hcp Ru Σ7 (0001) twist grain boundary containing W, one solute per 1.33 nm² of boundary area | RPBE (remark: the same calculation in r2SCAN missed its lab check) | segregation energy at the preferred site with respect to the substitutional position in bulk Ru (negative = exothermic): -0.15 eV